{"formula": "bare amorphous Al2O3", "case": "Cl atom (bonded to Ti; Cl-Ti 2.23 Å) of intact adsorbed TiCl4, coverage 0.90 per nm²", "xc": "PBEsol ΔSCF on r2SCAN+rVV10 geometries", "remark": "not checked against measurements; one small patch, and a learned potential made the glass; at best metastable, as a reacted form is lower", "Cl 2p3/2 binding energy shift relative to Cl bonded to Ti in gas-phase TiCl4 [eV]": -1.87}
{"formula": "a shorted capacitor of monoclinic (P21/c) Hf0.5Zr0.5O2 (001) between O-ended RuO2(100) electrodes", "case": "8 cation planes thick, ordered alloy, clamped to the polar phase's lattice, twofold axis a along the polar phase's long axis, rutile RuO2 strained to fit the film, abrupt single-domain model, at the wider of its two interfaces", "xc": "r2SCAN+rVV10", "remark": "not checked against measurements; the film reconstructed here", "surface density of contacts between the film's Hf and the electrode's O [per nm²]": 5.0, "min. contact length (film Hf to electrode O) [Å]": 2.10, "mean interfacial bond length between film Hf and electrode O [Å]": 2.17, "surface density of contacts between the film's Hf and the electrode's Ru [per nm²]": 7.6, "min. contact length (film Hf to electrode Ru) [Å]": 2.79, "mean interfacial bond length between film Hf and electrode Ru [Å]": 3.34}
{"formula": "MoN", "sg": "Pnma", "case": "vacancy-mediated migration of Re, on Mo's site, paired with a vacancy of Mo, axes b < c < a", "xc": "RPBE on r2SCAN geometries", "remark": "not checked against measurements; the perfect host can distort, which makes this less sure; activation energies built on it missed their lab check", "activation energy for migration in the [100] direction [eV]": 2.73, "E_m (3D), upper bound [eV]": 2.99, "maximum saddle-point energy of the dopant-moving jumps, with the lowest dopant–vacancy pair as zero [eV]": 2.16}
{"formula": "gaseous AlCl(NHMe)", "case": "name: chloro(methylamido)aluminium", "xc": "binary-encounter-Bethe (BEB) theory on G0W0 levels//ωB97X-D3(BJ)", "remark": "not checked against measurements", "total ionisation cross section σ_ion for 70 eV electrons [Å²]": 12.4, "total ionisation cross section σ_ion for 100 eV electrons [Å²]": 11.7, "total ionisation cross section σ_ion for 200 eV electrons [Å²]": 9.00, "total ionisation cross section σ_ion for 500 eV electrons [Å²]": 5.14, "total ionisation cross section σ_ion for 1000 eV electrons [Å²]": 3.08}
{"formula": "beta-Ga2O3", "case": "Sr dopant on a Ga site (Sr_Ga), on the Ga site with 6 O neighbours at a mean 2.00 Å, net spin 1 μB at charge +2 and 2 μB at charge +1", "xc": "HISS", "remark": "the same atoms are lower as another defect; the spin is unsure; may be a broken-symmetry spin state; such values missed their lab check", "E_em^vert (e⁻ capture, initial q = +2) [eV]": 3.25}
{"formula": "a-InGaZnO4 cooled at a rate of 270 × 10¹² K/s", "case": "In atom (neighbours O at 2.11, 2.18, 2.20, 2.21, 2.33 and 2.49 Å; nearest metal Ga at 3.11 Å; 4.25 Å from the defect) at an O vacancy holding one H (charge 0; as H on metal; the missing O was bonded to 2 In and 1 Ga; nearest metals Ga at 1.9 Å, In at 2.3 Å, Zn at 2.7 Å, In at 2.7 Å and In at 3.6 Å)", "xc": "HSE06 on r2SCAN geometries", "remark": "a learned potential made the glass; it may ionize in a larger cell; this form is never the stable one in HSE06", "s-orbital spin population in the atom's PAW sphere [electrons]": 0.007, "l = 1 projected spin population in the atom's PAW augmentation sphere [electrons]": 0.002, "d contribution to the atomic spin moment inside the PAW sphere [electrons]": 0.000}
{"formula": "HfO2", "sg": "Pca21", "case": "Zr dopant on a Hf site (Zr_Hf), net spin 0 μB at charge 0 and 1 μB at charge -1", "xc": "HSE06 + one-dimensional multiphonon theory", "remark": "from an extrapolated curve; such values missed their lab check badly, and real capture can be far faster", "σ_n (direct multiphonon, 300 K, q = 0) [cm²]": 4.4e-15, "σ_n (direct multiphonon, 150 K, q = 0) [cm²]": 5.2e-15, "σ_n (direct multiphonon, 450 K, q = 0) [cm²]": 4.1e-15, "direct multiphonon rate coefficient for electron capture at T = 300 K into the defect with initial charge q = 0 [cm³/s]": 3.7e-08, "apparent activation energy for thermally activated electron capture, from σ_n(T) near 300 K, capture at charge 0 [eV]": 0.00}
{"formula": "rock-salt-structured BaO with Ba-site Ca substitution (1 in 16 f.u.)", "case": "stress-free, space group R3m", "xc": "r2SCAN+rVV10", "remark": "not checked against measurements", "avg. bond distance for Ba [Å]": 2.747, "shortest nearest-neighbour bond length at Ba sites [Å]": 2.700, "effective coordination number (ECN) of barium": 5.9, "largest Ba displacement magnitude u_max from ideal positions [Å]": 0.08, "avg. bond distance for Ca [Å]": 2.531, "shortest nearest-neighbour bond length at Ca sites [Å]": 2.440}